DFT results

triclinic SrLa12Sn2TcO24 in P-1; r2SCAN (remark: the magnetic order is undecided); net spin moment 0.07 μ_B/atom
PbZr23Sn8O64 in P-42m; HSE06; calculated band gap including spin-orbit coupling 3.89 eV
tetragonal Hf2Zr4Ru5Pd2Ag2 in I4/mmm; r2SCAN; calculated energy band gap 0.00 eV
orthorhombic CaIrIn2 in Pnma; r2SCAN; elastic shear modulus 37 GPa; Young's modulus (Y) 97 GPa